Computed values

Calculations on orthorhombic Am1 Sc1 Se3 [Cmcm] with r2SCAN meta-GGA yield a scandium 3d occupation number per atom of 1.6, an americium 6d occupation number per atom of 1.9, an americium 5f occupation number per atom of 6.5, an occupied Am 5f band center relative to the Fermi level of -0.71 eV, a selenium 4p occupation number per atom of 4.6 and an occupied Se 4p band center relative to the Fermi level of -2.37 eV.
Calculations on Sc4Nb2N3S3 [C2/c] with HSE06 hybrid DFT yield a calculated band gap Eg of 0.00 eV.
Calculations on orthorhombic Cu1 Hf3 Ni2 [Cmmm] with r2SCAN meta-GGA yield a Hf-5d N(EF) per eV per Hf atom of 1.13, a Ni-3d N(EF) per eV per Ni atom of 0.56 and a Cu-3d N(EF) per eV per Cu atom of 0.16.
Calculations on orthorhombic Cr1 Ir2 W1 [Pmm2] with r2SCAN meta-GGA yield a Fermi-level density of states g(EF) in the presence of SOC of 0.49 per eV per atom and a cohesive energy with SOC of 6.25 eV/atom.
Calculations on hexagonal B1 Co4 Pr1 [P6/mmm] with r2SCAN meta-GGA yield a Drude plasma energy ħΩ_p of 3.07 eV, a root mean square (RMS) electron velocity on the Fermi surface of 3.17 ×10⁵ m/s, a figure of merit ρ0λ of 19.0 ×10⁻¹⁶ Ω m², a minimum plasma energy ħω_p of 2.68 eV, a maximum plasma energy ħω_p of 3.74 eV and a resistivity × MFP along the best axis of 16.8 ×10⁻¹⁶ Ω m².
With r2SCAN meta-GGA, we obtain for orthorhombic Sb1 Sc4 Se2 [Cmcm] a scandium 3d occupation number per atom of 2.0, an occupied Sc 3d band center relative to the Fermi level of -2.26 eV, an antimony 5s occupation number per atom of 1.6, an occupied Sb 5s band center relative to the Fermi level of -10.08 eV, an antimony 5p occupation number per atom of 4.0 and an occupied Sb 5p band center relative to the Fermi level of -3.21 eV.
With r²SCAN+rVV10, we obtain for triclinic C26H26Cu2N8O8 [P-1] an elastic stiffness constant C44 of 10.2 GPa, an elastic stiffness constant C55 of 9.8 GPa, an elastic stiffness constant C66 of 18.0 GPa, an elastic stiffness constant C14 of 0.0 GPa, an elastic stiffness constant C15 of -4.7 GPa and an elastic stiffness constant C16 of -14.6 GPa.
With r2SCAN meta-GGA, we obtain for monoclinic C1 N1 Zr2 [C2/c] a mean Zr Bader volume of 11.4 Å3, a mean C Bader volume of 14.3 Å3 and a mean N Bader volume of 13.1 Å3.
Calculations on orthorhombic Na2 O4 Pd3 [Immm] with r²SCAN shifted to the HSE06 gap yield a calculated absorption onset energy minus bandgap of 0.83 eV, a lowest photon energy with direct absorption coefficient α_dir ≥ 10 μm⁻¹ of 2.94 eV, a direct absorption coefficient at 589 nm of 0.010 per μm and an ideal solar cell efficiency η (thickness L = 0.5 μm, direct absorption) of 5.2 %.
Calculations on monoclinic As4 Sc8 Se3 [C2/m] with r2SCAN meta-GGA yield an elastic stiffness constant C44 of 43.1 GPa, an elastic stiffness constant C55 of 42.4 GPa, an elastic stiffness constant C66 of 40.9 GPa, an elastic stiffness constant C15 of 0.9 GPa, an elastic stiffness constant C25 of 0.7 GPa and an elastic stiffness constant C35 of 1.0 GPa.
With HSE06 hybrid DFT, we obtain for tetragonal Ga1 Hf2 Pd2 Sb1 [I-42d] a calculated band gap Eg of 0.63 eV.
With r2SCAN meta-GGA, we obtain for tetragonal S1 Si1 Th1 [I4/mmm] an occupied S 3p band center relative to the Fermi level of -4.11 eV.